Computed values

formula & space group & functional & result \\
\hline
HfZrRe2Tc2 & R3m & r²SCAN & density 13.61 g/cm³; energy above competing phases 38 meV/atom; cohesive energy 6.98 eV/atom; states at Fermi level 1.07 per eV per atom \\
Li$_2$Eu$_2$BiSb & P2$_1$/m & r²SCAN & magnetic moment 2.33 μB per atom \\
Ag$_3$TeO$_3$ & R$\bar{3}$ & HSE & calculated least direct gap 3.39 eV \\
LaMoN$_3$ & Cmc2$_1$ & r2SCAN+D4 & calculated band gap 0.36 eV \\
Pd(OH)2 & C2 & r²SCAN & volume 9.0 Å³ per atom \\
Li$_5$Fe$_3$Si$_2$O$_{10}$ & P$\bar{1}$ & r2SCAN+U & calculated least direct gap 1.15 eV \\
Ca$_3$La$_2$Pb$_3$ & P6$_3$/mcm & GGA-PBE & formation energy -0.58 eV per atom \\
Cs$_2$MnF$_5$ & P4/mmm & HSE & narrowing of the HSE06 gap on aligning the spins 0.92 eV; HSE06 gap with parallel spins 3.24 eV \\
perovskite KMgF$_3$ & Pm$\bar{3}$m & G0W0 from r2SCAN & least direct gap by G0W0 from r2SCAN 12.75 eV; excess of the least direct gap over the band gap by G0W0 from r2SCAN 0.33 eV \\
Na$_2$NiFe$_2$O$_5$ & C2/m & r2SCAN+U & density 4.85 g/cm³; energy above competing phases 49 meV/atom \\
Rb3(OH)3·2H2O & P1 & r2SCAN+rVV10 & volume 12.1 Å³ per atom \\
MnSbF$_8$ & P$\bar{1}$ & r2SCAN+U+rVV10 & calculated band gap 1.73 eV \\
TaVO$_5$ & Cmcm & r²SCAN & magnetic moment 0.00 μB per atom \\
MnP$_2$O$_6$ & Ibam & r2SCAN+rVV10 & magnetic moment 0.00 μB per atom \\
C4 Mn1 Sc3 & Immm & r²SCAN & largest atomic moment 2.56 μB; magnetisation 0.00 T; size of the spin polarisation at Fermi level 0.0 %; lead of parallel spins over the best other order -43 meV per magnetic atom \\
Gd(OH)S·H2O & Cm & r2SCAN+rVV10 & density 4.37 g/cm³; energy above competing phases 28 meV/atom; cohesive energy 4.59 eV/atom \\
ZnSO4 & F-43m & HSE & calculated band gap 6.46 eV \\
Li$_3$Al$_2$(PO$_4$)$_3$ & P1 & HSE & calculated least direct gap 7.19 eV \\
ErCu2In & Fm-3m & r²SCAN & density of Er d states at the Fermi level 0.65 per eV per Er atom \\
Rb$_2$AgRhCl$_6$ & Fm$\bar{3}$m & r²SCAN & formation energy -1.42 eV per atom \\
Li2CaTiO4 & I-42m & r²SCAN & formation energy -2.93 eV per atom \\
ruarsite (RuAsS) & P21/c & HSE & calculated least direct gap 1.95 eV \\
HfWO$_4$ & P2$_1$/c & r²SCAN & magnetic moment 0.00 μB per atom \\
KAgFe2Te4 & P2 & r²SCAN & volume 34.4 Å³ per atom \\